Calculated properties

Formula	Symmetry	Case	Theory	Result
As2SSe2	R-3m, #166	(0001) biaxial strain, ε = +1.5%	r2SCAN+D3(BJ)	energy relative to the unstrained cell 4.258 meV/atom; mean in-plane stress, positive in tension 2.023 GPa
Cu2HgS2SeSiTe	Cm, #8	uniaxially strained by -1% along [100]	DFT (PBEsol)	energy relative to the unstrained cell 0.635 meV/atom; uniaxial stress, positive in tension -0.940 GPa